Simulation summary

Within r2SCAN+rVV10 fit to orders, Monte Carlo, Na3Fe5O8 (space group P-4) (transition: Curie) is found to have a Curie point from a fit to magnetic orderings of 631 K. CrAt<sub>3</sub> (space group R-3) was studied in r2SCAN+rVV10 fit to orders, Monte Carlo, where its Curie point from a fit to magnetic orderings equals 124 K. weberite FeNiNa<sub>2</sub>F<sub>7</sub> (transition: Curie) was studied in r2SCAN+U fit to orders, Monte Carlo, where its Curie point from a fit to magnetic orderings equals 88 K. Measurements on it find a Curie temperature of 88 K (weberite). PdMnF<sub>4</sub> (space group Pmmm) (transition: Curie) was studied in r2SCAN+U fit to orders, Monte Carlo, where its Curie point from a fit to magnetic orderings equals 242 K. calcite-type VBO<sub>3</sub> was studied in r2SCAN+U fit to orders, Monte Carlo, where its Curie point from a fit to magnetic orderings equals 57 K. As measured, it has a Curie temperature of 32.5 K (calcite type). V<sub>2</sub>O<sub>3</sub>F (space group Amm2) was studied in r2SCAN+U fit to orders, Monte Carlo, where its Curie point from a fit to magnetic orderings equals 212 K. Within r2SCAN fit to orders, Monte Carlo, KFe3SiO7 (space group P3) (transition: Curie) is found to have a Curie point from a fit to magnetic orderings of 669 K. Within r2SCAN+rVV10 fit to orders, Monte Carlo, V<sub>3</sub>O<sub>2</sub>F<sub>4</sub> (space group P4<sub>1</sub>2<sub>1</sub>2) (transition: Curie) is found to have a Curie point from a fit to magnetic orderings of 452 K. Within r2SCAN+U fit to orders, Monte Carlo, V<sub>16</sub>Cr<sub>3</sub>O<sub>18</sub>F<sub>2</sub> (space group P-1) (transition: Curie) is found to have a Curie point from a fit to magnetic orderings of 529 K. RuCrBa<sub>2</sub>O<sub>6</sub> (space group P6<sub>3</sub>mc) (transition: Curie) was studied in r2SCAN+U fit to orders, Monte Carlo, where its Curie point from a fit to magnetic orderings equals 562 K. Within r2SCAN+U fit to orders, Monte Carlo, rhombohedral double perovskite MnNiLa<sub>2</sub>O<sub>6</sub> is found to have a Curie point from a fit to magnetic orderings of 258 K. In experiments on MnNiLa2O6 (phase not stated), the Curie temperature is 285 K (quenched from 1000 C). Within r2SCAN fit to orders, Monte Carlo, Cr<sub>5</sub>RbTe<sub>4</sub>Se<sub>4</sub> (space group C2/m) is found to have a Curie point from a fit to magnetic orderings of 213 K. Within r2SCAN+U fit to orders, Monte Carlo, FeMn<sub>2</sub>SbO<sub>6</sub> (space group R3) (transition: Curie) is found to have a Curie point from a fit to magnetic orderings of 273 K. Within r2SCAN+rVV10 fit to orders, Monte Carlo, rhombohedral CrBr<sub>3</sub> is found to have a Curie point from a fit to magnetic orderings of 46 K. Experiment gives it a Curie temperature of 32.56 K (NMR). Within r2SCAN fit to orders, Monte Carlo, Cr<sub>4</sub>Mg<sub>2</sub>SeS<sub>7</sub> (space group R3m) (transition: Curie) is found to have a Curie point from a fit to magnetic orderings of 97 K. CaFe11O16 (space group Pm) (transition: Curie) was studied in r2SCAN+U fit to orders, Monte Carlo, where its Curie point from a fit to magnetic orderings equals 365 K. Within r2SCAN+U+rVV10 fit to orders, Monte Carlo, V3O5F (space group Pm) is found to have a Curie point from a fit to magnetic orderings of 178 K. Within r2SCAN+U fit to orders, Monte Carlo, cubic spinel Fe<sub>2</sub>CoO<sub>4</sub> (transition: Curie) is found to have a Curie point from a fit to magnetic orderings of 274 K. Experimentally, it has a Curie temperature of 793 K (spinel, approximate). VO2 (space group P21/c) (transition: Curie) was studied in r2SCAN fit to orders, Monte Carlo, where its Curie point from a fit to magnetic orderings equals 174 K. perovskite MnNdO<sub>3</sub> was studied in r2SCAN+U fit to orders, Monte Carlo, where its Curie point from a fit to magnetic orderings equals 167 K. CrCsBrCl<sub>2</sub> (space group P4/mbm) was studied in r2SCAN+U+rVV10 fit to orders, Monte Carlo, where its Curie point from a fit to magnetic orderings equals 224 K. CrFe<sub>4</sub>LiO<sub>8</sub> (space group C2/m) (transition: Curie) was studied in r2SCAN+U fit to orders, Monte Carlo, where its Curie point from a fit to magnetic orderings equals 670 K. When Li0.5Fe2Cr0.5O4 (alloy, spinel) is measured, the Curie temperature is 500 °C. Cr2VWO8 (space group C2/m) (transition: Curie) was studied in r2SCAN+U fit to orders, Monte Carlo, where its Curie point from a fit to magnetic orderings equals 90 K. Within r2SCAN+U fit to orders, Monte Carlo, Fe<sub>2</sub>LiF<sub>6</sub> (space group P2) (transition: Curie) is found to have a Curie point from a fit to magnetic orderings of 84 K. Within r2SCAN fit to orders, Monte Carlo, CdZnCr4Se8 (space group F-43m) is found to have a Curie point from a fit to magnetic orderings of 115 K. VCrLiTe<sub>3</sub> (space group R-3) (transition: Curie) was studied in r2SCAN+rVV10 fit to orders, Monte Carlo, where its Curie point from a fit to magnetic orderings equals 341 K. Within r2SCAN+U fit to orders, Monte Carlo, Cr2VMoO8 (space group Cm) is found to have a Curie point from a fit to magnetic orderings of 118 K. Within r2SCAN+U fit to orders, Monte Carlo, CoCrF6 (space group P-1) (transition: Curie) is found to have a Curie point from a fit to magnetic orderings of 194 K. Within r2SCAN+U fit to orders, Monte Carlo, RbCoSe<sub>2</sub>O<sub>8</sub> (space group P-3) is found to have a Curie point from a fit to magnetic orderings of 2 K. Within r2SCAN+U+rVV10 fit to orders, Monte Carlo, CrRb<sub>2</sub>BrCl<sub>3</sub> (space group Aea2) is found to have a Curie point from a fit to magnetic orderings of 142 K. When CrRb2BrCl3 (phase not stated) is measured, the Curie temperature is 55 K. MnCsF<sub>4</sub> (space group P4/mbm) was studied in r2SCAN+U fit to orders, Monte Carlo, where its Curie point from a fit to magnetic orderings equals 83 K. When MnCsF4 (phase not stated) is measured, the Curie temperature is 21 K (magnetic measurements). MnRbF<sub>4</sub> (space group Pbam) (transition: Curie) was studied in r2SCAN+U fit to orders, Monte Carlo, where its Curie point from a fit to magnetic orderings equals 60 K.